Calculations on the Ru2LaGeP (100) surface (space group I4mm, No. 107) (6.2 Å film) with DFT-r2SCAN yield an average DOS within approximately ±0.2 eV of the Fermi level of 0.737 states/eV per atom.
Calculations on AlAg2Ba (space group R-3m, No. 166) with r2SCAN+D3(BJ) yield a cell volume per atom of 26 Å³/atom.
With MACE-MPA-0 (machine-learned potential), we obtain for S-site As (site 3 of 4) in ZnCd6S4Se3 (space group R3m, No. 160) (1 in 12) a ΔE_sub of 1.4 eV.
With DFT-r2SCAN, we obtain for the CdAuCs2O (010) surface (space group P2_1/m, No. 11) (4.9 Å film) a conduction band minimum below the vacuum level of 1.5 eV.
With PBEsol+D3, we obtain for LaH2I (space group P-3m1) an effective mass of electrons of 0.79 m0.
With DFT-HSE06, we obtain for the Pt7Mg3 (100) surface (space group C2/m, No. 12) (13.9 Å film) a calculated VBM–CBM gap of 0.0 eV.
Calculations on a neutral vacancy on the Se sublattice (site 1 of 5) in Pb7SSe5Te (space group Cm, No. 8) (42-atom cell, from the pure elements) with BEEF-vdW (remark: doubtful: it includes the strain energy of another functional's geometry) yield an energy of formation of 2.1 eV.
Calculations on the Zn4Pd5Sc (101) surface (space group P4/mmm, No. 123) (9.3 Å film) with DFT (LDA) (remark: doubtful) yield an average DOS within approximately ±0.2 eV of the Fermi level of 0.353 states/eV per atom.
With rVV10, we obtain for Te-site Co (site 3 of 3) in α-As2Te3 (1 in 18) (remark: doubtful) a ΔE_sub of 1.5 eV.
With DFT-HSE06, we obtain for Zn8V (space group I4/mmm, No. 139) a ΔE_f of 0.0 eV per atom.
Calculations on a (001)-oriented film of GaZn2Ag8 (about 12 Å thick (on the ordered crystal's own axes)) with DFT (LDA) yield an electron work function of 4.5 eV.
With DFT-HSE06, we obtain for Ga2InCdAu7 (space group C2, No. 5) a cell volume per atom of 19 Å³/atom.